DFT results

Crystal; Symmetry; Case; Theory; Remark; Result
CaNiIn2; Cmcm; r2SCAN structure, axes a < c < b; r2SCAN meta-GGA; -; "ballistic conductance per area (across the (001) plane) 0.600 ×10¹⁵ S/m²; ballistic conductance per area (across the (100) plane) 0.519 ×10¹⁵ S/m²; ballistic conductance per area (across the (010) plane) 0.370 ×10¹⁵ S/m²; ballistic conductance per area (across the (110) plane) 0.507 ×10¹⁵ S/m²; ballistic conductance per area (across the (101) plane) 0.538 ×10¹⁵ S/m²; ballistic conductance per area (across the (011) plane) 0.556 ×10¹⁵ S/m²"
zinc-blende GaSb; F-43m; interstitial C; HSE06 hybrid DFT; -; "distance from the C atom to its nearest neighbour, Ga (charge +1) 1.91 Å; distance from the C atom to its nearest neighbour, Ga (charge 0) 1.95 Å; distance from the C atom to its nearest neighbour, Ga (charge -1) 1.97 Å"
reaction of adsorbed HCl with adsorbed O to form adsorbed OH and adsorbed Cl on ruthenium (0001); -; -; optB88-vdW//rev-vdW-DF2; not checked against measurements; reaction energy (each species adsorbed separately) -1.22 eV
antiferrodistortive SrTiO3; -; aluminum on the titanium site, charge +1, spin 1, about C1 symmetry, nucleus: Sr with 12 O at 2.66 to 2.86 Å, 2.84 Å from the atom with the most spin; PBEsol on HSE06 geometries; "some of the distortion may be the host's own; the isotropic part lacks core polarization"; "isotropic ⁸⁷Sr hyperfine coupling a 2.03 MHz; axial ⁸⁷Sr hyperfine coupling b (A∥ = a + 2b) -0.08 MHz"
gas-phase dissociative ionization e⁻ + Ta(SiMe3)Cl4 → TaCl4 + SiMe3⁺ + 2 e⁻; -; -; B2GP-PLYP-D3(BJ)//ωB97X-D3(BJ); not checked against measurements; thermochemical threshold energy at 0 K 8.46 eV
gas-phase dissociation EtCOMe⁺ → CH3CH2CO⁺ + CH3; -; parent molecule: 2-butanone; ωB97M-V//ωB97X-D3(BJ); not checked against measurements; dissociation energy at 0 K 0.93 eV
bare RuAl(110); -; N atom (bonded to O, and to Ru of the surface) of intact adsorbed NO, coverage 1.00 per nm²; r²SCAN ΔSCF on r²SCAN+rVV10 geometries; "not checked against measurements; at best metastable, as a reacted form is lower"; "core-level N 1s binding-energy shift (relative to N bonded to 3 H in gaseous NH3, after adding the adsorbate-free surface's work function) -0.41 eV; initial-state part of the N 1s shift (relative to N bonded to 3 H in gaseous NH3, after adding the adsorbate-free surface's work function) 5.33 eV; final-state (screening) part of the N 1s shift (relative to N bonded to 3 H in gaseous NH3, after adding the adsorbate-free surface's work function) -5.74 eV"
TaCl5 adsorbed on dried amorphous SiO2, with strained, exposed Si and 1.4 free OH per nm²; -; coverage 0.69 per nm², intact; r²SCAN+rVV10; "one small patch, and a learned potential made the glass; the surface is metastable, as it has a lower form; at best metastable, as a reacted form is lower in r2SCAN+rVV10; a bond of the surface opens"; "shortest bond from adsorbate Ta to surface O 1.98 Å; shortest hydrogen bond (O-H···Cl, from the surface's H to the acceptor) 2.11 Å; largest change in Ta-Cl bond length on adsorption 0.135 Å"
polar orthorhombic (Pca21) ZrO2 with Si on 6.25% of the cation sites, with the dopants filling adjacent cation planes in turn, normal to the polar phase's c axis; -; stress-free, Zr30Si2O64 cell; DFT (PBEsol); -; "mean static permittivity (at fixed strain) 28.0; static permittivity along the long axis a (at fixed strain) 21.8; static permittivity along b (at fixed strain) 29.7; static permittivity along the polar axis c (at fixed strain) 32.5"
hydrogenated amorphous silicon carbonitride (SiCN:H) with 39% H (modelled as Si36N22C28H54); -; reaction Si-CH3 + CH3OH → Si-OCH3 + CH4 of one molecule with one Si-CH3 bond, at one 1.87 Å bond picked as typical, with the attacked Si bonded to 1 N and 3 C, and the leaving C to 3 H and 1 Si at angles of 111°, 111° and 112° to the bond; rev-vdW-DF2 on r²SCAN+rVV10 geometries; "not checked against measurements; the glass is a bond-switching model"; energy of the molecule beside the bond before it reacts (relative to the free gas and the empty glass) -0.54 eV
Ag solute at the Σ5(310)[001] STGB in fcc Cu; -; A = 0.81 nm² per solute; DFT (PBEsol); only its sign in r2SCAN was checked against measurements; Rice-Wang change in the work of separation per solute atom (negative if embrittling) (solute at its most stable site on either fracture surface) -0.01 eV
amorphous Ga-Zn oxide (Ga:Zn = 1:2); -; "O atom (bonded to 1 Ga and 3 Zn; 3.83 Å from the defect) at interstitial H (charge +1; as a hydroxyl; nearest metals Ga at 2.4 Å, Zn at 2.4 Å, Zn at 2.4 Å, Zn at 2.7 Å and Zn at 2.9 Å)"; r2SCAN meta-GGA; "such values missed their lab check; a learned potential made the glass; includes a lasting rearrangement of the glass"; "quadrupole coupling C_Q of ¹⁷O -2.89 MHz; field-gradient asymmetry η 0.55"
zirconium silicide (ZrSi2); Cmcm, No. 63; (021) surface plane, outer planes as cut: Zr/Si/Si/Si at depths of 0.0/0.7/1.0/2.0 Å, axes: 3.7 × 14.8 × 3.7 Å; RPBE//rev-vdW-DF2; not checked against measurements; surface energy 2.0 J/m2
4H-SiC; P63mc; interstitial Ga, in the lowest form on its migration path; r2SCAN meta-GGA; "a rival form or path lies close; not checked against measurements"; "relaxation volume (charge +1, Fermi level at the valence band top) 15.1 Å³; relaxation volume (charge +1, Fermi level at the conduction band bottom) 15.5 Å³"
ZrCp(NMe2)3 adsorbed on hydroxylated wurtzite ZnO(10-10), with 3.0 terminal OH, 3.0 bridging OH and 3.0 H2O per nm²; -; coverage 0.75 per nm², reacted: ZrC11H24N3 (with H from the surface, on O); RPBE-D3//r²SCAN+rVV10; "not checked against measurements; other products may be lower"; reactive adsorption energy from the gas (negative if exothermic) -1.55 eV
Al(CH3)3* dissociation into Al(CH3)2* and CH3* on Ni(111); -; -; r²SCAN+rVV10//rev-vdW-DF2; "the same calculation in rev-vdW-DF2 missed its lab check; it probably has a faster way to split; no saddle, as the path falls straight to the products; the top lies below the separated reactants or products"; "energy of the proposed path's top above the adsorbed reactant -0.07 eV; energy of the proposed path's top relative to the gas-phase reactant -1.79 eV"
Mo(110)/m-HfO2(010)/Mo(110) stack with 5.6 extra O atoms per nm²; -; "Mo atom (bonded to 2 O at 2.16 to 2.47 Å and 9 Mo at 2.60 to 3.17 Å; in the electrode's outer plane) in a stack"; LAK ΔSCF on r²SCAN geometries; "atoms' shifts narrowly missed their lab check; one small model of the interface"; "core-level Mo 3d5/2 binding energy (from the Fermi level, calibrated to one measured line) 228.12 eV; core-level Mo 3d binding-energy shift (relative to the mean line inside the electrode) -0.07 eV"
a-InGaZnO4 at a low density of 5.24 g/cm³; -; "Zn atom (bonded to 3 O and 1 H; to 4 O without the defect; 1.89 Å from the defect) at an O vacancy holding two H (charge 0; as two H on metals; the missing O was bonded to 2 Ga and 2 Zn; nearest metals Ga at 1.8 Å, Zn at 2.1 Å, Ga at 2.7 Å, Zn at 2.7 Å and Zn at 3.6 Å)"; LAK on r²SCAN geometries; "such values missed their lab check; a learned potential made the glass; includes a lasting rearrangement of the glass; the sign means little, as η is near 1"; quadrupole coupling C_Q of ⁶⁷Zn -27.6 MHz
Zn-O bond cleavage in Zn(OH)(H2O)2-OIn(OH)2(H2O) (a cluster model for In, Ga, Zn or Sn oxides such as IGZO or ITO) by aqueous HF; -; 3 additional explicit water molecules, 1 M etchant, pathway in which the metal first binds the incoming group; PBE0-D3(BJ)/SMD//B3LYP-D4; "this method missed its lab check; includes the metal's uptake of water; the metal may hold too few waters; forms with a further bridge, which can be much lower, were left out"; "Gibbs energy of the reactant complex relative to the separated reactants (25 °C) -26.9 kJ/mol; Gibbs energy of the first transition state relative to the separated reactants (Zn-F forms, 25 °C) -14.2 kJ/mol; Gibbs energy of the intermediate relative to the separated reactants (with the bond whole and a new group other than water on the metal, 25 °C) -36.6 kJ/mol; Gibbs energy of the second transition state relative to the separated reactants (Zn-O breaks, 25 °C) -5.7 kJ/mol; Gibbs energy of the product complex relative to the separated reactants (25 °C) -23.1 kJ/mol"
wurtzite GaN with Si on 6.25% of the cation sites and compensating vacancies on 2.08% of the cation sites; -; stress-free, one quasi-random Ga44Si3N48 cell; r²SCAN+rVV10; not checked against measurements; "static permittivity perpendicular to c (at fixed strain) 9.66; static permittivity along c (at fixed strain) 10.56"
m-ZrO2; -; tellurium on the oxygen site, O site with Zr coordination number 4 and average bond distance 2.21 Å, supercell moment 0 μB for charge +4, 1 μB for charge +3; r2SCAN meta-GGA; "it has rearranged away from the named sites; one charge is never the lowest (negative U)"; "mass-weighted displacement ΔQ between the charge states (+4/+3) 3.57 amu^½ Å; largest displacement of an atom between the charge states (+4/+3) 0.26 Å"
insertion channel of the gas-phase SiF2 + TiCl4 reaction leading to Ti(SiClF2)Cl3; -; -; ωB97M-V//ωB97X-D3(BJ); this method missed its lab check on transition metals' reaction enthalpies; "reaction enthalpy at 298 K -64.7 kJ/mol; Gibbs energy of reaction at 100 °C and 1 bar -8.3 kJ/mol; Gibbs energy of reaction at 200 °C and 1 bar 8.2 kJ/mol; Gibbs energy of reaction at 300 °C and 1 bar 24.8 kJ/mol; Gibbs energy of reaction at 400 °C and 1 bar 41.4 kJ/mol"
HfZrO4; Cmmm; P on O's site, on the 4g site with 1 Hf + 2 Zr neighbours at a mean 2.10 Å; r²SCAN with HSE06 band edges; this method missed its lab check on levels; "zero phonon line (hole capture at charge -1) 2.76 eV; relaxation energy (hole capture at charge -1) 1.02 eV; mean phonon energy (hole capture at charge -1) 51 meV; lower bound on the Huang Rhys factor (hole capture at charge -1) 19.9; classical barrier to nonradiative capture (hole capture at charge -1) 0.74 eV; emission width at 300 K (hole capture at charge -1) 0.62 eV"
tetragonal PbTiO3; P4mm; interstitial Cu; r2SCAN meta-GGA; "the spin is unsure; a lower state may be missing"; "unpaired electrons (charge +3) 0.0; unpaired electrons (charge +2) 1; unpaired electrons (charge +1) 0.0; local moment on the Cu atom (charge +2, in its PAW sphere) 0.55 μB"
gaseous C2H5Br; -; name: bromoethane; ωB97X-D3(BJ); -; "Hirshfeld charge on the CH3 group 0.03 e; Hirshfeld charge on the CH2 group 0.04 e; Hirshfeld charge on the Br atom -0.07 e"
Ti2AlC MAX phase; P63/mmc; -; HSE06 hybrid DFT; not checked against measurements; "Fermi surface area summed over both spins 18.2 Å⁻²; mean Fermi velocity 6.55 ×10⁵ m/s; density of states at the Fermi level 0.242 states/(eV atom)"
V_O in a-In-Ga-Zn-O (In:Ga:Zn = 1:1:2); -; mean over samples, E_F = E_CBM, vs. ½O2; HSE06 (relaxed in HSE06); "a learned potential made the glass; not checked against measurements"; lowest formation energy plus long-range migration barrier (charge +2) 3.79 eV
(111)-oriented CoSi2 with a bare surface ending in the atomic planes Si, Co, Si; -; "surface Si atom (bonded to 3 Co and 3 Si, and to Br of the adsorbate; 0.1 Å below the adsorbate-free surface's top heavy atom) beside adsorbed atomic Br, coverage 0.91 × 10¹⁴ cm⁻²"; r²SCAN+rVV10; -; "shortest bond length Si-Co 2.22 Å; longest bond length Si-Co 2.33 Å; shortest bond length Si-Si 2.55 Å; longest bond length Si-Si 2.59 Å; bond length Si-Br (to the adsorbate) 2.35 Å"
the reaction cyclo[CCHCHCHCHCH]* → cyclo[CCCHCHCHCH]* + H* on Ir(211); -; -; RPBE//rev-vdW-DF2; -; activation barrier from the adsorbed reactant 1.01 eV
hexagonal GeO2; -; indium on the germanium site; DD-RSH-CAM; this method missed its lab check on levels; "zero phonon line (electron capture at charge 0) 4.94 eV; relaxation energy (electron capture at charge 0) 1.76 eV; mean phonon energy (electron capture at charge 0) 56 meV; lower bound on the Huang Rhys factor (electron capture at charge 0) 31.4; classical barrier to nonradiative capture (electron capture at charge 0) 1.43 eV; emission peak if radiative (electron capture at charge 0) 3.18 eV"
adsorbed CH2NH2 on N/Ti-terminated TiN(100); -; -; r²SCAN+rVV10//rev-vdW-DF2; the same calculation in rev-vdW-DF2 missed its lab check; formation energy (against CH4(g), NH3(g) and H2(g)) 0.81 eV
an O vacancy near the interface of SiO2 on GaN(1-100); -; 2.2 Å into the amorphous SiO2 from interface 2, at a site bonded to 2 Si; HSE06 hybrid DFT; one site in one model; "net spin moment (charge state +2) 0.00 μB; shortest distance across the vacancy, Si-Si (charge state +2) 3.46 Å"